First-principles data

aqueous [HfCl(OH)2(H2O)4]⁺, pentagonal bipyramidal, singlet by B3LYP-D4/C-PCM with no outer waters → internuclear distance of the Hf–Cl bond 2.525 angstrom, shortest Hf–OH bond length 1.986 angstrom, largest Hf–O(hydroxido) bond distance 2.007 angstrom, d_min(Hf–OH2) 2.263 angstrom, longest Hf–OH2 bond length 2.360 angstrom